Simulation summary

[ωB97X-D3(BJ)] gaseous IrH⁻, doublet, anion of: iridium monohydride: zero point energy (ZPE) = 0.140 eV, harmonic frequency = 2255 cm^-1
[harmonic transition-state theory on rev-vdW-DF2] decomposition of chemisorbed or physisorbed HN(CH3)2 to surface-bound N(CH3)2 and H on Al/Ni-terminated NiAl(110) (remark: this method missed its lab check on barriers): log10 of the forward rate coefficient in s⁻¹ at 200 °C = 4.2, log10 of the forward rate coefficient in s⁻¹ at 300 °C = 5.8, log10 of the forward rate coefficient in s⁻¹ at 400 °C = 6.9, log10 of the backward rate constant in site⁻¹ s⁻¹ at 300 °C and unit coverages = 7.8, log10 γ at 300 °C, γ = reaction probability per gas-surface collision = -2.1
[LAK ΔSCF on r2SCAN geometries] amorphous In-Ga-Zn oxide (In:Ga:Zn = 2:2:1), In atom (neighbours O at 2.01, 2.10, 2.14, 2.21, 2.39 and 2.51 Å; nearest metal Ga at 2.96 Å; 2.54 Å from the defect) at interstitial H (charge +1; as a hydroxyl; nearest metals Zn at 2.3 Å, In at 2.5 Å, Zn at 2.6 Å, In at 2.6 Å and In at 2.8 Å) (remark: not checked against measurements; a learned potential made the glass; without the cell's charged background, about 0.2 eV higher per unit of positive charge): In 3d core-level binding energy shift relative to the In average in the defect-free film = -0.21 eV
[B2GP-PLYP-D3(BJ)//ωB97X-D3(BJ)] gas-phase ion-pair formation e⁻ + GaF3(NHMe2) → GaF2(NHMe2)⁺ + F⁻ + e⁻ (remark: not checked against measurements): thermodynamic energy threshold E_thr at 0 K = 9.12 eV
[scalar-relativistic ωB97M-V] single gas-phase pair of neutral Ba and Ir atoms, lowest electronic state found, relative to the separate atoms (remark: not checked against measurements; lacks spin-orbit coupling, which matters here): interatomic potential at 1.2 Å = 128.3 eV, interatomic potential at 1.3 Å = 79.37 eV, interatomic potential at 1.4 Å = 48.42 eV, interatomic potential at 1.5 Å = 28.66 eV, interatomic potential at 1.6 Å = 16.03 eV, interatomic potential at 1.8 Å = 3.052 eV
[r2SCAN ΔSCF on r2SCAN+rVV10 geometries] pristine p(2×2)-reconstructed Ge(100) with buckled dimers, Si atom (in Cl3Si; bonded to 3 Cl, and to Ge of the surface) of reacted SiCl4 (split into Cl3Si (on Ge) and Cl (on Ge)), coverage 0.78 per nm² (remark: its lab check passed, but had no case like this; other products may be lower): EB(Si 2p3/2) (adsorbate-free surface E_vac = 0, calibrated to one experimental line) = 107.08 eV
[rev-vdW-DF2] the reaction SiBrCl3* → SiBrCl2* + Cl* on Si-terminated C54-TiSi2(111): Si-Cl bond length in the transition state (breaking bond) = 2.19 Å, imaginary frequency of the transition state (magnitude, rigid slab) = 77 cm^-1, q_ads(TS), net Bader charge = -0.36 e, zero-point energy correction to the forward activation energy = -0.03 eV
[rev-vdW-DF2//r2SCAN+rVV10] GaN(0001) with H background coverage around the reaction site, reaction NH2* + H* → NH3(g) (recombinative desorption) at two neighbouring top atoms (B-NH2 and Ga-H), H on three top atoms in four, 1.05 nm² cell (remark: r2SCAN+rVV10 missed its lab check on barriers; the reference surface relaxed to a lower form): energy barrier = 1.21 eV, barrier for the back reaction of the adsorbed products = 0.51 eV, energetic span δE, max(Ej − Ei) with state j after state i, desorption included = 1.86 eV
[LDA on rescaled PBEsol geometries] RuAl (Pm-3m, cubic), step along [011] on the Al-terminated (100) surface, unreconstructed, one layer high, from the vicinal (2 -1 1) surface with terraces 4.2 Å wide, lowest-energy edge termination in PBEsol at midway chemical potentials, whose least coordinated atom is Al with 6 neighbours, stoichiometric (remark: the same calculation in r2SCAN+rVV10 missed its lab check): step formation energy E_step per unit cell along the step = 1356 meV, E_step per unit length = 323.7 meV/Å
[rev-vdW-DF2] TS for inward diffusion of O at Si-terminated IrSi(011), axes b < a < c, the most weakly bound atom of an adsorbed layer of 5.1 O atoms/nm² (4 per cell), with the others left on the surface, between its most stable site on the surface and that up to 2.15 Å deep (remark: the layer reconstructs the surface, and other reconstructions may be lower; a whole plane shifted sideways, so it may depend on the slab's size; the saddle leads to a state with another adatom moved): O Bader charge = -1.21 e
[rev-vdW-DF2//r2SCAN+rVV10] rearranged configuration of the OH-covered amorphous Al2O3 surface after exchange of 0.9 OH groups per nm² for Cl, reaction OH(surface) + 1/2 Cl2(g) → Cl(surface) + 1/2 O2(g) + 1/2 H2(g), 1.11 nm² cell (remark: not checked against measurements; one patch of a glass that a learned potential made): mean reaction energy between zero coverage and this coverage = 1.23 eV
[HSE06 on r2SCAN geometries] In2O3 in the amorphous state, O atom (bonded to 3 In; 3.03 Å from the defect) (the lower in coupling of 2 such) at an O vacancy (charge 0; the missing O was bonded to 4 In; nearest metals In at 1.6 Å, In at 1.8 Å, In at 2.2 Å, In at 2.5 Å and In at 3.6 Å) (remark: such values missed their lab check; a learned potential made the glass): ¹⁷O C_Q = 3.68 MHz
[ωB97M-V/SMD//B3LYP-D4] cleavage of the Si–C bond in Si(CH3)2(OH)-CH3, a molecular model of low-k organosilicate glass, by the F⁻ ion in water, 3 further explicit waters, etchant at 1 mol/L, direct path with no adduct (remark: this method missed its lab check; the change with temperature is unreliable): Gibbs free energy barrier at 80 °C (largest rise from the reactants or any preceding minimum) = 181.5 kJ mol⁻¹, lg(k/s⁻¹) per bond from Eyring theory at 80 °C and c(etchant) = 1 mol/L = -14.0
[PBEsol on HSE06 geometries] hexagonal La2O3, H–vacancy complex (H_i–v_O), charge -2, spin 3/2, on the O site with 4 La at a mean 2.39 Å, about C3v symmetry, nucleus: O with 4 La at 2.31 to 2.46 Å, 2.41 Å from the atom with the most spin, mean of 3 alike (remark: the ground state is unsure; the sign means little, as η is near 1): ¹⁷O CQ = 1.06 MHz
[HISS] oxygen vacancy in 3:1:2 amorphous In-Ga-Zn oxide (In:Ga:Zn cation ratio) (remark: a learned potential made the glass; not checked against measurements): spread (σ) between samples of the long-range migration energy barrier from the most stable site, charge +2 = 0.29 eV
[PBEsol on r2SCAN+rVV10 geometries] Sr3Ti2O7 in the Ruddlesden-Popper structure, (001) film clamped to the lattice of SrRuO3, space group I4/mmm, the ideal Ruddlesden-Popper cell's axes a ≤ b (remark: not checked against measurements): avg. Sr Born effective charge (BEC, aa component) = 2.44 e, mean strontium dynamical effective charge along the b axis = 2.44 e, Born effective charge along c averaged over all Sr ions = 2.69 e, avg. Ti Born effective charge (BEC, aa component) = 7.03 e, mean titanium dynamical effective charge along the b axis = 7.03 e, Born effective charge along c averaged over all Ti ions = 5.89 e